Simulation summary

We ran LDA on wurtzite AlN with Ga on 8.33% of the cation sites and Gd on 8.33% of the cation sites (stress-free, one quasi-random Al40Ga4Gd4N48 cell, single domain) (remark: not checked against measurements) and found that its C11 is 342 GPa, its C12 is 141 GPa, its C13 is 117 GPa, its C33 is 328 GPa and its C44 is 95 GPa.